Task: estimate the r²SCAN result for a neutral vacancy on the sodium sublattice (V_Na) in a sheet of Na1 O4 Ti1 W1 (calculated in a cell of 28 atoms).
Answer: N(E) within ~0.4 eV of E_F 0.284 states/eV per atom, total magnetization of the cell 1.976 Bohr magnetons and largest local magnetic moment (spin contribution) 0.334 Bohr magnetons

Task: estimate the PBE result for BiNbO4 [P2/c].
Answer: unit-cell edge length a 5.288 Å, cell parameter along the b axis 5.738 Å, lattice constant c 5.410 Å, density 7.441 g/cm3, mean nearest-neighbour (NN) spacing 2.006 Å and lattice parameter β (conventional cell) 95.74 degrees
As measured, BiNbO4 (phase not stated) has a density of 7.297 g/cm³ (from XRD lattice parameters).

Task: estimate the PBE result for Hf1 Mo1 N2(11-20) surface [P-6m2] (d_slab = 7.4 Å).
Answer: γ_surf 2.07 J/m2

Q: What does PET-OMAD-S+D3(BJ) (machine-learned potential) give for As2 In6 P3 Sb1 [P3m1]?
A: The single-crystal elastic constant C44 is 22.61 GPa and the highest phonon frequency at q = 0 for the cell used in the calculation is 329.0 cm-1.

Task: estimate the PBEsol result for Ta3As2P [Imm2].
Answer: N(E) within ~0.4 eV of E_F 0.191 states/eV per atom

Q: What does PBE+D3(BJ) give for substitutional bismuth on the titanium site (Bi_Ti) in Mo1 S2 Se2 Ti1 [P3m1] (1 out of 4)?
A: The unit-cell edge length a is 3.331 Å, the lattice constant c is 12.36 Å, the average bond length at the dopant site (6 nearest neighbors) is 2.743 Å and the volume change per atom is 4.321 %.

Task: estimate the PBEsol result for the (001) surface of pyrite-type CdS2 [Pa-3] (12.6 Å film).
Answer: γ_surf 0.31 J/m2

Q: What does PBEsol give for substitutional nitrogen on the oxygen site (N_O) (next to 4 Be) in Be3 O4 Zn1 [Amm2] (1 out of 16) (remark: doubtful: it includes the strain energy of another functional's geometry)?
A: The ΔE_sub is 5.33 eV.

Task: estimate the PBEsol result for ordered Cd0.5Hg0.5Se0.5Te0.5(11-20) surface [R3m] (d_slab = 4.5 Å).
Answer: mean nearest-neighbour (NN) spacing 2.620 Å, film thickness (nucleus to nucleus) 2.945 Å and minimum interatomic distance 2.572 Å

Q: What does PBE give for a neutral O vacancy (site 2 of 4) in ZrO2 [C2/m] (36-atom cell, O-rich) (remark: doubtful: it includes the strain energy of another functional's geometry)?
A: The ΔE_f is 6.24 eV.

Task: estimate the PBEsol result for the (100) surface of CaNiZnP2 [I-4m2] (5.8 Å film).
Answer: WF 4.17 eV

Task: estimate the HSE06 result for a slab cut parallel to the (10-10) plane of Se1 Zn1 (roughly 10 Å in thickness, outermost Se sites occupied by S).
Answer: IP 6.48 eV

Task: estimate the PBE result for Cd1 Mn1 Se2(11-20) surface [R3m] (d_slab = 8.6 Å).
Answer: EA 4.36 eV

Task: estimate the PBE+D4 result for zinc-blende AlAs(110) surface [F-43m] (d_slab = 12.2 Å) (remark: doubtful: it includes the strain energy of another functional's geometry).
Answer: γ_surf 0.94 J/m2

Q: What does PBEsol give for Al1 As3 Ga1 In1 [Imm2]?
A: The unit-cell edge length a is 4.103 Å, the cell parameter along the b axis is 4.111 Å and the lattice constant c is 17.43 Å.

Task: estimate the PET-MAD-S 1.6 (machine-learned potential) result for a neutral carbon-on-tungsten antisite defect (C_W) in C2 Si1 W1 [R3m] (28-atom supercell, elemental reference states).
Answer: ΔE_f 2.92 eV

Q: What does rev-vdW-DF2 give for Bi1 Ge1 Sb1 Se4 [R3m]?
A: The unit-cell edge length a is 4.065 Å, the lattice constant c is 38.99 Å, the density is 6.421 g/cm3, the mean nearest-neighbour (NN) spacing is 2.824 Å and the average interlayer spacing is 12.99 Å.

Q: What does PBE give for N3 Sc2 Y1 [I4/mmm]?
A: The N(E) within ~0.2 eV of E_F is 0.020 states/eV per atom.

Task: estimate the PBE result for the (11-20) surface of ZnHgTe2 [R3m] (11.3 Å film).
Answer: EA 4.25 eV

Task: estimate the r2SCAN+D3(BJ) result for a 2D slab of hexagonal GaTe [P63/mmc] (1 monolayer).
Answer: cleavage energy E_cl 0.25 J/m2

Task: estimate the PBEsol result for C1 N1 Ta1 Ti1 [R3m].
Answer: N(E) within ~0.4 eV of E_F 0.329 states/eV per atom

Q: What does rev-vdW-DF2 give for γ-Y2Si2O7(010) surface [P21/c] (d_slab = 16.2 Å)?
A: The EA is 2.58 eV.

Q: What does optB86b-vdW give for NiO [Fm-3m] (remark: not the ground state; doubtful)?
A: The magnetic moment is 0.69 μ_B/atom.

Q: What does LDA give for Al1 N8 Sc6 Ti1 [Fm-3m]?
A: The N(E) within ~0.4 eV of E_F is 0.130 states/eV per atom.